DFT results

compound & space group & system & method & theoretical smallest direct gap [eV] \\
\hline
Sr2HfZrO6 & P21/c & +0.8% biaxial strain in the (001) plane & r²SCAN & 4.359 \\